{"formula": "the aqueous oxidation of the Ge-H bond of GeH(GeH3)F-H (a cluster model of germanium) by HO2⁻", "case": "3 further explicit waters, etchant at 1 mol/L, multistep oxidation", "xc": "ωB97M-V/SMD//B3LYP-D4", "remark": "this method missed its lab check; probably too high, as this functional overestimates saddles with a long O-O bond; ωB97M-V's barriers for Ge and SiGe are far above those from measured etch rates", "Gibbs energy barrier at 25 °C (largest rise from the reactants or any minimum reached first) [kJ/mol]": 121.6, "log10 of the Eyring rate per bond in s⁻¹ (25 °C, 1 mol/L of etchant)": -8.5, "log10 of the second-order Eyring rate constant per bond in L mol⁻¹ s⁻¹ (25 °C, dilute limit)": -6.2}
{"formula": "the aqueous cleavage of the Si-N bond of Si(NHSiH3)2(OH)-NHSiH3 (a cluster model of silicon nitride) by H3PO4", "case": "3 further explicit waters, etchant at 1 mol/L, associative path", "xc": "LC-ωPBE-D3(BJ)/SMD//B3LYP-D4", "remark": "this method missed its lab check; the vibrations don't confirm a saddle; ωB97M-V's Si-N barriers are far below those from measured etch rates", "Gibbs energy barrier at 25 °C (largest rise from the reactants or any minimum reached first) [kJ/mol]": 42.0, "log10 of the Eyring rate per bond in s⁻¹ (25 °C, 1 mol/L of etchant)": 5.4}
{"formula": "the aqueous cleavage of the Ge-O bond of Ge(OH)3-OGe(OH)3 (a cluster model of GeO2) by water", "case": "3 further explicit waters, in pure water, associative path", "xc": "LC-ωPBE-D3(BJ)/SMD//B3LYP-D4", "remark": "this method missed its lab check", "Gibbs energy barrier at 25 °C (largest rise from the reactants or any minimum reached first) [kJ/mol]": 52.1, "log10 of the Eyring rate per bond in s⁻¹ (25 °C, in pure water)": 3.7}
{"formula": "the aqueous cleavage of the Si-Si bond of SiH(SiH3)(OH)-SiH3 (a cluster model of silicon) by acid hydrolysis with H3O⁺", "case": "3 further explicit waters, etchant at 1 mol/L, an alternative to the lowest path found, direct path with no adduct", "xc": "r2SCAN-D4/SMD//B3LYP-D4", "remark": "this method missed its lab check; probably too high, as the hydronium must stay beside the bond", "Gibbs energy barrier at 25 °C (largest rise from the reactants or any minimum reached first) [kJ/mol]": 153.3}
{"formula": "cleavage of the Si-N bond in Si(NH₂)₃-N(SiH₃)₂ (Si3N4 cluster model) by aqueous HF in the presence of H₃PO₄", "case": "associative mechanism, not the lowest pathway located, 3 additional explicit waters, preformed etchant complex at 1 mol/L", "xc": "LC-ωPBE-D3(BJ)/SMD//B3LYP-D4", "remark": "this method missed its lab check; ωB97M-V's Si-N barriers are far below those from measured etch rates", "Gibbs energy barrier at 25 °C (largest rise from the reactants or any minimum reached first) [kJ/mol]": 131.6}
{"formula": "Al(OH)₂(H₂O)-SbH₂ + Br₂ reaction in water (Al–Sb bond oxidation, cluster model of AlSb)", "case": "microsolvated by 3 additional waters, 1 mol/L etchant, concerted oxidation", "xc": "r2SCAN-D4/SMD//B3LYP-D4", "remark": "this method missed its lab check; the metal has fewer neighbors than in many solids, so may react far more easily than its film; the metal may hold too few waters; ωB97M-V's barriers on metals are below measured ones", "Gibbs energy barrier at 25 °C (largest rise from the reactants or any minimum reached first) [kJ/mol]": 26.4, "log10 of the Eyring rate per bond in s⁻¹ (25 °C, 1 mol/L of etchant)": 8.2}
{"formula": "NH₃-promoted Si–N hydrolysis of the silicon nitride model cluster Si(OH)₃-N(SiH₃)₂ in water", "case": "extra explicit waters: 3, etchant: 1 M, mechanism: associative, path: alternative to the lowest found", "xc": "PBE0-D3(BJ)/SMD//B3LYP-D4", "remark": "this method missed its lab check; ωB97M-V's Si-N barriers are far below those from measured etch rates", "Gibbs energy barrier at 25 °C (largest rise from the reactants or any minimum reached first) [kJ/mol]": 74.5}
{"formula": "Ge-Ge bond-breaking step in germanium etching by aqueous F⁻ (cluster model GeH₂(GeH₃)-GeH₃)", "case": "1 M etchant, +3 explicit H2O, direct reaction, no adduct formed", "xc": "DLPNO-CCSD(T)/CBS//B3LYP-D4 plus ωB97M-V/SMD solvation", "remark": "this method missed its lab check; ωB97M-V's barriers for Ge and SiGe are far above those from measured etch rates", "Gibbs energy barrier at 25 °C (largest rise from the reactants or any minimum reached first) [kJ/mol]": 178.8, "log10 of the Eyring rate per bond in s⁻¹ (25 °C, 1 mol/L of etchant)": -18.5}
{"formula": "the aqueous oxidation of the Si-Si bond of Si(SiH3)2(OH)-SiH3 (a cluster model of silicon) by HO2⁻", "case": "no further explicit waters, etchant at 1 mol/L, an alternative to the lowest path found, multistep oxidation", "xc": "PBE0-D3(BJ)/SMD//B3LYP-D4", "remark": "this method missed its lab check; rough, as a constrained structure stands in for a saddle; with so few waters the separated reactants lie too high, so the etchant seems too reactive", "Gibbs energy barrier at 25 °C (largest rise from the reactants or any minimum reached first) [kJ/mol]": 51.8}
{"formula": "Si-O bond-breaking step in PSG wet etching by aqueous HF (cluster model Si(OH)₃-OPO(OH)₂)", "case": "extra explicit waters: 3, etchant: 1 M, mechanism: associative, path: alternative to the lowest found", "xc": "PBE0-D3(BJ)/SMD//B3LYP-D4", "remark": "this method missed its lab check", "Gibbs energy barrier at 25 °C (largest rise from the reactants or any minimum reached first) [kJ/mol]": 46.7}
{"formula": "H₃PO₄ attack on a Ti(OH)₂F-OTi(OH)₃ cluster representing TiO₂ with Ti–O bond rupture in aqueous medium", "case": "1 M etchant, 3 extra explicit solvent waters, competing path to the lowest found, bond from metal to incoming group forms first", "xc": "PBE0-D3(BJ)/SMD//B3LYP-D4", "remark": "this method missed its lab check; rough, as a constrained structure stands in for a saddle; the metal has fewer neighbors than in many solids, so may react far more easily than its film; the metal may hold too few waters; ωB97M-V's barriers on metals are below measured ones; forms with a further bridge, which can be much lower, were left out", "Gibbs energy barrier at 25 °C (largest rise from the reactants or any minimum reached first) [kJ/mol]": 47.7}
{"formula": "the aqueous cleavage of the Zn-O bond of Zn(OH)(H2O)2-OZn(OH)(H2O)2 (a cluster model of an oxide of In, Ga, Zn or Sn, such as IGZO or ITO) by HBr", "case": "3 further explicit waters, etchant at 1 mol/L, its parts already together, a path on which the metal first binds the new group", "xc": "r2SCAN-D4/SMD//B3LYP-D4", "remark": "this method missed its lab check; the metal has fewer neighbors than in many solids, so may react far more easily than its film; the metal may hold too few waters; ωB97M-V's barriers on metals are below measured ones; forms with a further bridge, which can be much lower, were left out", "Gibbs energy barrier at 25 °C (largest rise from the reactants or any minimum reached first) [kJ/mol]": 36.1, "log10 of the Eyring rate per bond in s⁻¹ (25 °C, 1 mol/L of preassociated etchant)": 6.5}
{"formula": "aqueous cleavage of the Hf-N bond of Hf(NH2)3-NHHf(NH2)3 (a cluster model of a nitrogen-rich nitride of Hf) by OH⁻", "case": "3 more waters included explicitly, 1 mol dm⁻³ etchant, proceeds by hydrolysis", "xc": "r2SCAN-D4/SMD//B3LYP-D4", "remark": "this method missed its lab check; the metal has fewer neighbors than in many solids, so may react far more easily than its film; the metal may hold too few waters; ωB97M-V's barriers on metals are below measured ones; forms with a further bridge, which can be much lower, were left out", "Gibbs energy barrier at 25 °C (largest rise from the reactants or any minimum reached first) [kJ/mol]": 45.8, "log10 of the Eyring rate per bond in s⁻¹ (25 °C, 1 mol/L of etchant)": 4.8}
{"formula": "GeH(GeH₃)₂-SiH₃ + HO₂⁻ reaction in aqueous solution (Ge–Si bond oxidation, SiGe cluster model)", "case": "explicit solvation by 3 extra H2O, etchant conc. 1 M, nonconcerted oxidation, alternate mechanism to the lowest found", "xc": "LC-ωPBE-D3(BJ)/SMD//B3LYP-D4", "remark": "this method missed its lab check; ωB97M-V's barriers for Ge and SiGe are far above those from measured etch rates", "Gibbs energy barrier at 25 °C (largest rise from the reactants or any minimum reached first) [kJ/mol]": 76.1}
{"formula": "the aqueous cleavage of the Si-Cl bond of SiCl3-Cl by HF", "case": "3 further explicit waters, etchant at 1 mol/L, associative path", "xc": "PBE0-D3(BJ)/SMD//B3LYP-D4", "remark": "this method missed its lab check", "Gibbs energy barrier at 25 °C (largest rise from the reactants or any minimum reached first) [kJ/mol]": 61.9, "log10 of the Eyring rate per bond in s⁻¹ (25 °C, 1 mol/L of etchant)": 2.0}
{"formula": "aqueous-phase reaction of HF with Si(OH)F₂-SiH₃ (Si cluster model) that breaks the Si-Si bond", "case": "3 extra explicit H2O, [etchant] = 1 M, associative pathway", "xc": "r2SCAN-D4/SMD//B3LYP-D4", "remark": "this method missed its lab check", "Gibbs energy barrier at 25 °C (largest rise from the reactants or any minimum reached first) [kJ/mol]": 87.9, "log10 of the Eyring rate per bond in s⁻¹ (25 °C, 1 mol/L of etchant)": -2.6}